First-principles data

At the hybrid DFT (HSE06) level, SrTa2S5O [Cm] (-1% uniaxial strain along [001]) shows a calculated direct gap E_g,dir of 2.158 eV.

At the SevenNet-0 (machine-learned potential) level, tetragonal AgIn2SnSr [I4mm] shows a bulk modulus of 38 GPa.

At the optPBE-vdW level, velikite (Cu2HgS4Sn) shows an average volume per atom of 22.4 A^3/atom.

According to r2SCAN+SOC, cubic AgNi4Zr [F-43m] (+2.4% biaxial strain in the (001) plane, other dimensions held) has a density of electronic states g(E) within roughly 0.2 eV on either side of the Fermi level of 0.664 states/eV per atom, an elastic strain energy of 18.85 meV/atom and a direction-averaged in-plane stress σ_ip (positive for tension) of 9.039 GPa.

At the RPA@r2SCAN level, LiN3 [I4/mcm] shows a formation enthalpy of 0.12 eV per atom. Experiment gives LiN3 (C2/m) a formation enthalpy of 10.8 kJ/mol (298 K).

According to DFT (LDA), orthorhombic Ag2CuPt [Cmmm] has a density of electronic states g(E) within roughly 0.2 eV on either side of the Fermi level of 0.327 states/eV per atom and an average band velocity magnitude at E_F of 8.074 10⁵ m/s.

At the DFT (r2SCAN) level, hexagonal ScZr3 [P-6m2] shows a formation enthalpy of -0.01 eV per atom.

According to DFT (r2SCAN), CeCuGe [P63/mmc] (-0.8% biaxial strain in the (0001) plane) (remark: without LO-TO splitting) has a highest phonon wavenumber at q = 0 (without LO–TO splitting) of 224 cm-1.

According to DFT (r2SCAN), cubic Cu7Te [Fm-3m] has a density of electronic states g(E) within roughly 0.2 eV on either side of the Fermi level of 0.380 states/eV per atom.

At the DFT (r2SCAN) level, MoGeSi [Fdd2] shows an average volume per atom of 14.2 A^3/atom.

According to DFT-PBEsol, trigonal GeI6TlY [P312] has an average volume per atom of 41.3 A^3/atom.

At the EAM (force field) level, tetragonal AgCu5 [P4/mmm] (remark: without LO-TO splitting) shows a highest phonon wavenumber at q = 0 (without LO–TO splitting) of 253 cm-1.

At the HSE06+D3(BJ) level, SnGeSe4 [C2/m] (+1.5% biaxial strain in the (100) plane, other dimensions held) shows a calculated energy band gap of 0.87 eV.

At the N12 level, monoclinic ordered Cd0.5Hg0.5Se [Cm] shows a lowest zone-centre optic mode frequency (negative when imaginary) of 20.55 cm-1.

According to DFT (LDA), tetragonal C3N3NbTi5 [P4mm] has an average volume per atom of 9.6 A^3/atom.

According to DFT-PBEsol, NbRu2Pt [P4/mmm] has an average volume per atom of 14.5 A^3/atom.

According to DFT-PBEsol, monoclinic HgSeTe2Zn2 [Cm] (remark: doubtful: the gap is so narrow that the bands may be inverted) has a hole eff. mass (directional harmonic avg.) of 0.070 m_0.

According to MVS, monoclinic ordered Sr0.5Ca0.5O2 [C2] has an average electron effective mass of 1.21 m_0.

According to r2SCAN+D3(BJ), AlTe [R3m] (at 8 GPa) has a length of lattice vector a of 3.893 angstrom, a cell parameter along the c axis of 23.84 angstrom, a ρ of 4.920 g cm⁻³, an average nearest-neighbor distance of 2.529 angstrom, a shortest Al–X distance (X in the first shell) of 2.468 angstrom and a largest Al–ligand distance in the first coordination shell of 2.592 angstrom.

According to DFT (r2SCAN), trigonal Al3P4Sb [P3m1] has an average volume per atom of 22.9 A^3/atom.

At the DFT-PBEsol level, orthorhombic AlGaInP3 [C222_1] (on the lattice of InGaAlAs3) shows a calculated energy band gap of 0.94 eV.

At the DFT-PBEsol level, orthorhombic Li3Na3Po2Te [Imm2] (remark: without LO-TO splitting) shows a highest phonon wavenumber at q = 0 (without LO–TO splitting) of 259 cm-1.

At the HISS level, monoclinic Fe3MnNi2Pt6 [C2/m] (remark: not the ground state; doubtful: it relaxed to a cell whose proportions differ from the given one's by over 8%) shows an average volume per atom of 14.3 A^3/atom.

According to PET-MAD-S 1.6 (machine-learned potential), hexagonal BaMgOPo [P6_3mc] (remark: without LO-TO splitting) has a highest phonon wavenumber at q = 0 (without LO–TO splitting) of 617 cm-1.

At the DFT (r2SCAN) level, tetragonal CsCuK4O2Se [P4/mmm] (+0.75% uniaxial strain along [001]) shows a lowest zone-centre optic mode frequency (negative when imaginary) of 51.56 cm-1, an average high-frequency dielectric constant of 3.192 and a polarization-averaged long-wavelength refractive index of 1.787.

At the DFT-PBEsol level, cubic AgCdScY [F-43m] shows a density of electronic states g(E) within roughly 0.2 eV on either side of the Fermi level of 1.012 states/eV per atom, an average band velocity magnitude at E_F of 3.286 10⁵ m/s, a modulus of rigidity (Hill average) of 25.53 GPa, a Hill Young's modulus E_H of 68.82 GPa, an elastic constant C11 of 94.63 GPa and an elastic constant C12 of 65.83 GPa.

According to mBJ, tetragonal AgAsHgO4 [I-4] has a hole eff. mass (directional harmonic avg.) of 3.333 m_0.

According to DFT-PBEsol, rhombohedral AgOSY [R-3m] has a Θ_D (elastic) of 356.1 K.

At the DFT (r2SCAN) level, triclinic ordered Zn0.5Hg1.5WO4 [P1] shows an average nearest-neighbor distance around Hg (CN = 4) of 2.567 angstrom.

According to DFT (r2SCAN), orthorhombic BaCuScSe3 [Cmcm] has a hole eff. mass (directional harmonic avg.) of 0.471 m_0.

At the DFT (r2SCAN) level, W2RuNi [Pmm2] (remark: without LO-TO splitting) shows a highest phonon wavenumber at q = 0 (without LO–TO splitting) of 236 cm-1.

At the DFT (r2SCAN) level, tetragonal Cl2HgTl2 [I4/mmm] shows a hole eff. mass (directional harmonic avg.) of 2.069 m_0.